Simulation summary

PBE+D3 run on KLaAu4O8 in I-4 finished: electron effective mass m* = 1.70 m_0
DFT (PBE) run on PdS2 (palladium disulfide) in Pa-3, at the lattice parameters of PdSe2 finished: electronic DOS in a window of about ±0.4 eV centered on the Fermi energy = 0.633 states/eV per atom
AM05 run on MgZnO2 in P3m1 finished: bulk modulus K = 128 GPa
DFT (PBEsol) run on Cs2AuScCl6 in P-3m1 finished: calculated density = 4.207 g/cm3, mean NN distance = 2.740 angstrom, unit cell dimension a = 7.230 angstrom, c = 6.282 angstrom, ⟨d⟩ from the Au site to its 6 NNs = 2.703 angstrom
GFN1-xTB (tight binding) run on In4P3As in Amm2 finished: wavenumber of the lowest-lying optical phonon at the Brillouin zone centre (negative if imaginary) = 29.16 cm-1
DFT (PBEsol) run on W3AlC2 in P63/mmc finished: unit cell dimension a = 3.035 angstrom, c = 18.54 angstrom, calculated density = 13.53 g/cm3, mean NN distance = 2.229 angstrom, shortest C–X distance (X in the first shell) = 2.097 angstrom, longest center-to-vertex distance in the C coordination polyhedron = 2.177 angstrom
DFT (PBEsol) run on CoNi3Al4 in R-3m, +1.5% isotropic strain within the (0001) plane finished: unit cell dimension a = 4.094 angstrom, c = 19.66 angstrom, calculated density = 5.985 g/cm3, mean NN distance = 2.441 angstrom, shortest Co–X distance (X in the first shell) = 2.451 angstrom, longest center-to-vertex distance in the Co coordination polyhedron = 2.500 angstrom
WC run on Hg2SSe in P3m1, -1% isotropic strain within the (0001) plane finished: wavenumber of the lowest-lying optical phonon at the Brillouin zone centre (negative if imaginary) = 21.52 cm-1
DFT (PBE) run on CaPbRu2O6 in I-42m finished: electronic DOS in a window of about ±0.2 eV centered on the Fermi energy = 0.569 states/eV per atom, degree of spin polarisation around EF = -39.02 %, max. atomic spin moment ms = 1.186 Bohr magnetons
PBE+D3(BJ) run on CaTiO2Cl2 in Pmm2 finished: average volume per atom = 18 Å³/atom
r2SCAN meta-GGA run on Li2TaNbO6 in C2, +1% isotropic strain within the (100) plane finished: hole conductivity effective mass (directional harmonic mean) = 1.502 m_0, strain energy = 0.792 meV atom⁻¹, average in-plane stress (σxx + σyy)/2 (tensile > 0) = 1.364 GPa
r²SCAN0 run on ScGe2SbS5 in P3m1 finished: calculated band-gap energy = 1.8 eV